Computed values

## a free-standing (101) film of 6 cation layers cut from tetragonal (P42/nmc) Hf0.5Zr0.5O2, indexed on a 3.6 × 3.6 × 5.2 Å cell, Hf and Zr in alternate planes, with 2 H2O taken up on each face, doped with 1 Sr for Hf and 1 O vacancy per 45 Å² cell, dopants in the outermost cation layer at the face with the higher vacuum level before doping
PBEsol on r2SCAN+rVV10 geometries results
remark: the same calculation in r2SCAN+rVV10 missed its lab check
segregation energy from the film center, negative if favorable: -1.202 eV per Sr

## freestanding ZrO2 membrane with (101) faces and 6 cation layers, derived from the tetragonal P42/nmc polymorph, indexed on a 3.6 × 3.6 × 5.2 Å cell, with 2 H2O taken up on each face, doped with 1 Sr for Zr and 1 O vacancy per 45 Å² cell, dopants in the second cation layer
one-shot HSE06 on r2SCAN+rVV10 orbitals and geometries results
remark: the same calculation in r2SCAN+rVV10 missed its lab check; includes a lasting rearrangement of the host; includes a rearrangement of a face with the dopants in the middle
segregation energy from the film center, negative if favorable: -0.656 eV per Sr

## isolated (0001)-oriented La2O3 film with 6 cation layers, taken from the hexagonal P-3m1 structure, indexed on a 3.9 × 3.9 × 6.1 Å cell, 2×2 cell, bare, 2 Sr for La and 1 O vacancy per 53 Å² cell, dopants in the outermost cation layer
PBEsol on r2SCAN+rVV10 geometries results
remark: the same calculation in r2SCAN+rVV10 missed its lab check
segregation energy from the film center, negative if favorable: -0.199 eV per Sr